DFT results

## La₂Co₉Al (Cmmm, orthorhombic)
r²SCAN results
shortest Co–Co bond length: 2.38 Å
shortest Co–Al bond length: 2.61 Å
shortest La–Co bond length: 2.81 Å

## LaRhSi₂ (P2₁/m, monoclinic)
r²SCAN results
shortest Rh–Si bond length: 2.37 Å
shortest La–Si bond length: 3.08 Å

## Tc₂O₅F₄ (P2₁/c, monoclinic)
r2SCAN+rVV10 results
shortest Tc–O bond length: 1.65 Å
shortest Tc–F bond length: 1.84 Å

## Ti₃Te₄Se₂ (P3m1, trigonal)
r2SCAN+rVV10 results
shortest Ti–Se bond length: 2.54 Å
shortest Ti–Te bond length: 2.75 Å

## C₁₀H₁₂S₃ (C2/m, monoclinic)
r2SCAN+rVV10 results
shortest C–H bond length: 1.09 Å
shortest C–C bond length: 1.38 Å
shortest C–S bond length: 1.70 Å

## Mn2Au8Al (C2/m)
r²SCAN results
shortest Au–Al bond length: 2.76 Å
shortest Mn–Au bond length: 2.78 Å

## Cs3Rb2US6 (C2/m)
r2SCAN+rVV10 results
shortest U–S bond length: 2.56 Å
shortest Rb–S bond length: 3.29 Å
shortest Cs–S bond length: 3.38 Å

## Dy2Cu12Ga5 (R-3m)
r²SCAN results
shortest Ga–Ga bond length: 2.44 Å
shortest Cu–Cu bond length: 2.47 Å
shortest Cu–Ga bond length: 2.48 Å
shortest Dy–Cu bond length: 3.02 Å

## NaSrPO4 (Pnma)
r²SCAN results
shortest P–O bond length: 1.54 Å
shortest Na–O bond length: 2.40 Å
shortest Sr–O bond length: 2.50 Å

## Li₃Ba₆I₁₄ (P3, trigonal)
r2SCAN+rVV10 results
shortest Li–I bond length: 2.65 Å
shortest Ba–I bond length: 3.47 Å

## PoCl (C2/m, monoclinic)
r2SCAN+rVV10 results
shortest Po–Cl bond length: 2.56 Å

## C₆H₅N₅ (P1̄, triclinic)
r2SCAN+rVV10 results
shortest C–H bond length: 1.08 Å
shortest C–N bond length: 1.30 Å

## Mg₂Pd₃ (C2/m, monoclinic)
r²SCAN results
shortest Mg–Pd bond length: 2.64 Å
shortest Pd–Pd bond length: 2.74 Å

## Fe₄RhPt (Cmmm, orthorhombic)
r²SCAN results
shortest Fe–Fe bond length: 2.49 Å
shortest Fe–Pt bond length: 2.61 Å
shortest Fe–Rh bond length: 2.61 Å

## BaLaAg₂ (P4/mmm, tetragonal)
r²SCAN results
shortest La–Ag bond length: 3.23 Å
shortest Ba–Ag bond length: 3.65 Å

## Na₄ThNp₃S₈ (R3̄m, rhombohedral)
r²SCAN results
shortest Th–S bond length: 2.82 Å
shortest Np–S bond length: 2.83 Å
shortest Na–S bond length: 2.93 Å

## Sr₂CuPdO₄ (P4/mmm, tetragonal)
r²SCAN results
shortest Cu–O bond length: 1.93 Å
shortest Pd–O bond length: 2.05 Å
shortest Sr–O bond length: 2.63 Å

## V3MnRh6 (P21/m)
r²SCAN results
shortest V–Rh bond length: 2.57 Å
shortest Mn–Rh bond length: 2.63 Å
shortest Rh–Rh bond length: 2.64 Å

## Cr5Ir6Si (Immm)
r²SCAN results
shortest Ir–Si bond length: 2.48 Å
shortest Cr–Ir bond length: 2.54 Å
shortest Cr–Cr bond length: 2.67 Å

## Mg3Pd2Ga4 (C2/m)
r²SCAN results
shortest Pd–Ga bond length: 2.60 Å
shortest Mg–Pd bond length: 2.65 Å

## MoNi₂Rh (I4̄m2, tetragonal)
r²SCAN results
shortest Mo–Ni bond length: 2.58 Å
shortest Ni–Rh bond length: 2.58 Å

## Au4SnSb2 (C2/c)
r²SCAN results
shortest Au–Sb bond length: 2.75 Å
shortest Au–Sn bond length: 2.82 Å

## Li₂ThI₆ (P3̄1c, trigonal)
r2SCAN+rVV10 results
shortest Li–I bond length: 3.01 Å
shortest Th–I bond length: 3.07 Å

## MgP₂ (P2₁/c, monoclinic)
r²SCAN results
shortest P–P bond length: 2.19 Å
shortest Mg–P bond length: 2.52 Å

## NiPt4CuGa2 (P4/mmm)
r²SCAN results
shortest Ni–Pt bond length: 2.62 Å
shortest Pt–Ga bond length: 2.62 Å
shortest Pt–Cu bond length: 2.64 Å

## trifluorophosphine oxide (POF₃) (P3̄m1, trigonal)
r2SCAN+rVV10 results
shortest P–O bond length: 1.45 Å
shortest P–F bond length: 1.52 Å

## SrAg₃Ga₂ (P6/mmm, hexagonal)
r²SCAN results
shortest Ag–Ga bond length: 2.73 Å
shortest Sr–Ga bond length: 3.34 Å

## VCu₃Zn₂ (P4/mmm, tetragonal)
r²SCAN results
shortest Cu–Zn bond length: 2.58 Å
shortest V–V bond length: 2.61 Å

## BaLa₅Bi₆ (C2/m, monoclinic)
r2SCAN+rVV10 results
shortest La–Bi bond length: 3.25 Å
shortest Ba–Bi bond length: 3.45 Å

## Nb₅VW₄ (P4/mmm, tetragonal)
r²SCAN results
shortest Nb–W bond length: 2.77 Å
shortest Nb–V bond length: 2.79 Å

## BaCrSe₃ (C222₁, orthorhombic)
r2SCAN+rVV10 results
shortest Cr–Se bond length: 2.48 Å
shortest Ba–Se bond length: 3.26 Å

## La₂AsICl (P3m1, trigonal)
r2SCAN+rVV10 results
shortest La–Cl bond length: 2.95 Å
shortest La–As bond length: 3.01 Å
shortest La–I bond length: 3.28 Å